{"formula": "CNbRu", "sg": "No. 156", "xc": "RPA@r2SCAN", "formation energy [eV per atom]": -0.1}
{"formula": "Pt4Cu3", "sg": "R3", "xc": "vdW-DF-cx", "remark": "doubtful: it includes the strain energy of another functional's geometry", "formation energy [eV per atom]": -0.1}
{"formula": "BiO6ScSr2", "sg": "No. 148", "xc": "optPBE-vdW", "formation energy [eV per atom]": -2.7}
{"formula": "HgS3Zn2", "sg": "No. 44", "xc": "DFT (LDA)", "formation energy [eV per atom]": -0.7}
{"formula": "LiPd2Y6Zn3", "sg": "No. 107", "xc": "DFT (r2SCAN)", "formation energy [eV per atom]": -0.5}
{"formula": "AsIn6N2PSb2", "sg": "No. 8", "xc": "MS1", "formation energy [eV per atom]": 0.2}
{"formula": "AsAuBa2", "sg": "No. 160", "xc": "PBEsol+SOC", "remark": "doubtful: it includes the strain energy of another functional's geometry", "formation energy [eV per atom]": -0.8}
{"formula": "V2NiSi2", "sg": "Immm", "xc": "PET-OMat-S (machine-learned potential)", "formation energy [eV per atom]": -0.5}
{"formula": "CsHgLiSe2", "sg": "No. 119", "xc": "LAK", "formation energy [eV per atom]": -0.9}
{"formula": "Al2AsIn2NSb2", "sg": "No. 42", "xc": "hybrid DFT (HSE06)", "formation energy [eV per atom]": -0.2}
{"formula": "CGe4Si3", "sg": "No. 6", "xc": "hybrid DFT (HSE06)", "formation energy [eV per atom]": 0.3}
{"formula": "gallium(III) arsenide", "observed": "formation enthalpy = -71 kJ/mol (298 K)", "xc": "RPA@r2SCAN", "remark": "doubtful: it includes the strain energy of another functional's geometry", "formation energy [eV per atom]": -0.4}
{"formula": "As2CaS4", "sg": "No. 166", "xc": "rev-vdW-DF2", "formation energy [eV per atom]": -0.7}
{"formula": "B2Se4Sr", "sg": "No. 66", "xc": "PET-OMAD-S+D3(BJ) (machine-learned potential)", "formation energy [eV per atom]": -0.7}
{"formula": "rubidium dibromoiodide", "sg": "No. 194", "xc": "DFT (LDA)", "formation energy [eV per atom]": -1.3}
{"formula": "CaO6Zn5", "sg": "No. 21", "xc": "r2SCAN+D3(BJ)-ATM", "remark": "doubtful: it includes the strain energy of another functional's geometry", "formation energy [eV per atom]": -1.9}
{"formula": "TaNbP2", "sg": "Pmm2", "xc": "hybrid DFT (HSE06)", "formation energy [eV per atom]": -1.2}
{"formula": "NiSbZr", "sg": "No. 186", "xc": "r2SCAN+rVV10", "formation energy [eV per atom]": -0.7}
{"formula": "Ca2Pd3Si", "sg": "No. 166", "xc": "DFT (LDA)", "remark": "doubtful: it includes the strain energy of another functional's geometry", "formation energy [eV per atom]": -0.9}
{"formula": "W3TiSi8", "sg": "P4/mmm", "xc": "DFT (r2SCAN)", "formation energy [eV per atom]": -0.3}
{"formula": "Cu2HgS2SnTe2", "sg": "No. 42", "xc": "DFT (LDA)", "formation energy [eV per atom]": -0.2}
{"formula": "AgNi5Sn2", "sg": "No. 38", "xc": "AM05", "remark": "doubtful: it includes the strain energy of another functional's geometry", "formation energy [eV per atom]": -0.1}
{"formula": "Ti2Ag3", "sg": "C2/m", "xc": "SevenNet-l3i5 (machine-learned potential)", "formation energy [eV per atom]": 0.0}
{"formula": "NiS4Sc2", "sg": "No. 12", "xc": "BEEF-vdW", "remark": "not the ground state", "formation energy [eV per atom]": -1.4}
{"formula": "Mg7Se6Te", "sg": "No. 160", "xc": "DFT (LDA)", "remark": "doubtful: it includes the strain energy of another functional's geometry", "formation energy [eV per atom]": -1.1}
{"formula": "Ag3CaGa", "sg": "No. 107", "xc": "optB88-vdW", "remark": "doubtful: it includes the strain energy of another functional's geometry", "formation energy [eV per atom]": -0.2}
{"formula": "Ga2PtRu", "sg": "No. 123", "xc": "MS1", "formation energy [eV per atom]": -0.6}
{"formula": "InN4ScY2", "sg": "No. 139", "xc": "DFT (r2SCAN)", "formation energy [eV per atom]": -1.5}
{"formula": "Ge2SnTa", "sg": "No. 156", "xc": "AM05", "remark": "doubtful: it includes the strain energy of another functional's geometry", "formation energy [eV per atom]": 0.3}
{"formula": "Ag2MgTe2", "sg": "No. 164", "xc": "AM05", "formation energy [eV per atom]": -0.3}
{"formula": "CP4Sn2", "sg": "No. 41", "xc": "DFT (r2SCAN)", "formation energy [eV per atom]": 0.4}
{"formula": "AuCd2Hf", "sg": "No. 216", "xc": "SCAN", "formation energy [eV per atom]": -0.3}